compound & symmetry & method & calculated E_gap [eV] \\
\hline
ZrTaNbN3 & Imm2 & LDA & 0.00 \\